Simulation summary

CuMo6Te6 (space group C2) / r2SCAN+rVV10 / nearest neighbours (Cu–Te) 2.59 Å / nearest neighbours (Mo–Mo) 2.63 Å / nearest neighbours (Mo–Te) 2.79 Å
Cs2Hg2PdCl8 (space group C2/m) / r2SCAN+rVV10 / nearest neighbours (Pd–Cl) 2.31 Å / nearest neighbours (Hg–Cl) 2.34 Å / nearest neighbours (Cs–Cl) 3.44 Å
C22H32MnN12O10 (space group P-1) / r2SCAN+rVV10 / nearest neighbours (O–H) 0.98 Å / nearest neighbours (C–H) 1.08 Å / nearest neighbours (C–O) 1.23 Å / nearest neighbours (N–N) 1.31 Å / nearest neighbours (C–N) 1.33 Å / nearest neighbours (C–C) 1.38 Å
Co2FeV3(PO4)6 (space group P1) / r2SCAN+U / nearest neighbours (P–O) 1.50 Å / nearest neighbours (V–O) 1.85 Å / nearest neighbours (Fe–O) 1.92 Å / nearest neighbours (Co–O) 2.12 Å